{"compound": "the gas-phase abstraction Al(N(CH3)2)3 + O → Al(CH3NCH2)(N(CH3)2)2 + OH", "method": "PBE0-D3(BJ)//ωB97X-D3(BJ)", "remark": "the same calculation in ωB97M-V missed its lab check on activation energies; the saddle lies below the separated products", "ΔH‡(298 K) relative to separated reactants on the triplet surface [kJ mol⁻¹]": -202.3}